First-principles data

Crystal & Space group & Method & Result \\
\hline
Zr3NbRu2 & P4/mmm & DFT (r2SCAN) & interband ε2 (3 eV) 19; interband ε2 (5 eV) 14 \\
Ce1 Cl6 K3 & R-3 & hybrid DFT (HSE06) & theoretical least direct gap 4.83 eV \\
Na2MgPo2 & Ibam & r2SCAN+rVV10 & energy of formation -0.9 eV/atom \\
B1 Ba2 Ge1 Pd6 & R-3m & DFT (r2SCAN) & interband ε2 (0.5 eV) 78; interband ε2 (0.75 eV) 42; interband ε2 (1 eV) 21; interband ε2 (1.25 eV) 13; interband ε2 (1.5 eV) 11; interband ε2 (2 eV) 20 \\